formula & symmetry & case & theory & remark & result \\
\hline
orthorhombic (Pca2_1) ZrO2(001) ferroelectric capacitor with Ti-terminated TiN(111) electrodes at zero bias & - & 8 cation planes thick, rock-salt TiN strained to fit the film, abrupt single-domain model, polarization counted from cubic fluorite, with 1/2 O added and 1/2 H added for each outermost cation at its top interface, polarized away from the top interface & RPBE on r²SCAN+rVV10 geometries & not checked against measurements; includes any change in the interface's reconstruction & energy change from the stoichiometric interface relative to O2 and H2 at 0 K, uncorrected -4.76 eV per OH added \\
clean niobium (110) surface & - & ordered monolayer of the amine C12H27N (R-NH2 → RNH2*, R = dodecyl), areal density 5.21 nm⁻², 2-molecule supercell & BEEF-vdW on rev-vdW-DF2 geometries & this kind of calculation missed its lab check; such changes were mostly too negative & ΔWF upon coating -2.77 eV \\
Pt₁ on H-passivated diamond(111) (one H per top C atom) & - & - & r²SCAN+rVV10 & - & nearest H neighbor distance in the transition-state geometry of the most favorable hop 1.61 angstrom; transition-state height above the clean surface's topmost atom, for the lowest-barrier hop 1.35 angstrom; Bader charge at the transition state for the most favourable hop -0.23 e; magnitude of the adatom's Hirshfeld spin moment at the transition state of the lowest-barrier hop 0.00 Bohr magnetons \\
beta-gallium oxide & C2/m & defect pair of oxygen-site fluorine and the gallium vacancy (F_O–V_Ga), mean bond lengths 1.84 Å to the 4 O neighbours of the Ga site and 1.91 Å to the 3 Ga neighbours of the O site, net magnetization 2 μB at charge 0 and 1 μB at charge -1 & HISS & from an extrapolated curve; such barriers missed their lab check, and real ones can be far lower & classical electron capture barrier at charge 0 from the configuration coordinate diagram 0.57 eV \\
a 6-layer stack of WSe2 in AbA BcB AbA BcB CaC BcB stacking & - & sites lettered from the bottom, anions in capitals & DFT (LDA) & not checked against measurements & lattice constant a (taken from the isolated layer and kept fixed) 3.252 angstrom; electrostatic potential of the top vacuum region relative to the bottom one -65.5 mV; out-of-plane 2D polarisation (positive upwards) -0.580 pC/m \\
amorphous SiO2 with 4.1 OH per nm² & - & reaction O-H* + O-Al(OMe)2* → (O)2Al(OMe)* + MeOH (later ligand exchange; following O-H* + Al(OMe)3 → O-Al(OMe)2* + MeOH; the grafted Al is bonded to one O and one OH of the surface), 1.45 nm² cell & r²SCAN+rVV10 & one patch of a glass that a learned potential made; charges from the smooth valence density & Bader atomic charge on the reacting Al centre at the saddle point 2.48 e \\
the aqueous oxidation of the Si-Si bond of Si(OH)3-SiH2OH (a cluster model of silicon) by H2O2 & - & 3 further explicit waters, etchant at 1 mol/L, multistep oxidation & LC-ωPBE-D3(BJ)/SMD//B3LYP-D4 & this method missed its lab check & largest free energy barrier at 25 °C measured from the reactants or any preceding minimum 120.6 kJ/mol; per-bond log10 TST rate (rate in s⁻¹) for 1 M etchant at T = 25 °C -8.3 \\
single Sr atom on unsupported 1H-phase MoSe2 monolayer with a Mo vacancy and three of the Se atoms bonded to it also missing, cut from the upper face & - & - & RPBE on r²SCAN+rVV10 geometries & the same calculation in r2SCAN+rVV10 missed its lab check & −ΔE_ads at the most stable site, relative to the free atom 3.19 eV; relative energy of the permeation transition state (reference: isolated atom) -1.71 eV; lowest-energy-site energy with respect to an adatom on the pristine monolayer -2.78 eV; saddle-point energy for permeation through the sheet, relative to an adatom on the pristine sheet -1.30 eV \\